Task: estimate the rVV10 result for monoclinic InSb3STe3Se2 (Cm).
Answer: conduction-band effective mass 0.20 m₀

Q: What does revTPSS give for NaBaOH (P4/nmm)?
A: The conduction-band effective mass is 0.53 m₀.

Task: estimate the GGA-PBEsol result for triclinic Ba2CaB2Te2Se4 (P-1).
Answer: conduction-band effective mass 1.08 m₀

Q: What does r²SCAN+D3(BJ) give for monoclinic Ba4Sb3AsO14 (C2/m)?
A: The conduction-band effective mass is 0.34 m₀.

Task: estimate the SCAN+rVV10 result for orthorhombic Rb2Li2ZnCdSe4 (C222).
Answer: conduction-band effective mass 0.21 m₀

Task: estimate the BEEF-vdW result for Cd5STe3Se (P1).
Answer: conduction-band effective mass 0.06 m₀

Task: estimate the r²SCAN result for rhombohedral LaTlS2 (R-3m) (remark: doubtful: two programs disagree under PBEsol).
Answer: conduction-band effective mass 1.05 m₀

Task: estimate the LAK result for hexagonal CuAgAl2O4 (P-6m2) (1 + 1 superlattice).
Answer: conduction-band effective mass 0.81 m₀

Task: estimate the LDA result for cubic ScPdAs (F-43m).
Answer: conduction-band effective mass 0.63 m₀

Q: What does r²SCAN give for tetragonal Cs2TeF4Cl2 (I4/mmm) (remark: doubtful)?
A: The conduction-band effective mass is 1.86 m₀.

Q: What does HSE06 give for Cs2RbKH4 (Cmmm) (remark: doubtful)?
A: The conduction-band effective mass is 0.50 m₀.

Q: What does mBEEF give for tetragonal Rb5AuO2Te (P4/mmm)?
A: The conduction-band effective mass is 0.98 m₀.

Q: What does r²SCAN give for Sc4NiPt3Sb4 (P-43m)?
A: The conduction-band effective mass is 0.88 m₀.

Q: What does WC give for orthorhombic YTiNO2 (I212121)?
A: The conduction-band effective mass is 0.73 m₀.

Task: estimate the HSE06 result for cubic Ba3GeS5 (P-43m).
Answer: conduction-band effective mass 0.64 m₀

Q: What does r²SCAN give for tetragonal AgZnAsSe4 (I-4)?
A: The conduction-band effective mass is 0.17 m₀.